DFT results

Crystal; Space group; Method; Average volume per atom [Å^3/atom]
BaMg4Sb2Te2; No. 166; rev-vdW-DF2; 29.6